DFT results

formula, space group, case, method, result
Mg₃Zr₂Ga₃, Pmmm, "Cd_Mg defect (site 1 of 3), 1 in 12", HSE06, density of states N(E) averaged over approximately EF ± 0.4 eV 0.283 states/eV per atom
Ta₂WMn, P4/mmm, "(110) slab, 11.0 Å film", vdW-DF-cx, density of states N(E) averaged over approximately EF ± 0.2 eV 0.870 states/eV per atom